{"formula": "calcium gallium nitride (Ca6GaN5)", "sg": "P63/mcm", "case": "(0001) surface, outermost layer a half-occupied layer of Ca, subsurface 2 N", "xc": "r2SCAN meta-GGA", "remark": "The ionisation energy lies outside the usual range, so it may be wrong", "electron work function [eV]": 2.32}